At the DD-RSH-CAM level, carbon on the sulfur site (CS) in ordered ZnSe₀.₂₅S₀.₇₅ [P4̄3m] (atomically ordered alloy) shows an emission width at 300 K (electron capture at charge 0) of 0.46 eV.
According to DD-RSH-CAM, Au on Al's site in Al8SbAs7 [F-43m] (an ordered alloy, on the 16e site with 3 As + 1 Sb neighbours at a mean 2.49 Å) (remark: may be too deep) has an emission width at 300 K (electron capture at charge 0) of 0.20 eV.
At the DFT-HSE06 level, hafnium on the cerium site (HfCe) in ceria (CeO₂) shows an emission width at 300 K (electron capture at charge +3) of 0.76 eV.
At the DFT-HSE06 level, arsenic on the magnesium site (AsMg) in ordered Mg₀.₇₅Cd₀.₂₅Te [P4̄3m] (atomically ordered alloy) shows an emission width at 300 K (hole capture at charge 0) of 0.51 eV.
According to DD-RSH-CAM, iridium on the titanium site (IrTi) in cubic strontium titanate [Pm3̄m] (remark: a charge may not be stable) has an emission width at 300 K (electron capture at charge +1) of 0.67 eV.
At the DD-RSH-CAM level, hafnium on the zinc site (HfZn) in sphalerite (zinc sulfide) shows an emission width at 300 K (hole capture at charge +1) of 0.36 eV.
According to DD-RSH-CAM, iridium on the germanium site (IrGe) in ordered Ge₀.₂₅Si₀.₇₅ [P4̄m2] (atomically ordered alloy) (remark: this method missed its lab check on levels) has an emission width at 300 K (hole capture at charge 0) of 0.20 eV.
At the DFT-HSE06 level, silver on the tantalum site (AgTa) in ferroelectric lithium tantalate [R3c] shows an emission width at 300 K (electron capture at charge -2) of 0.72 eV.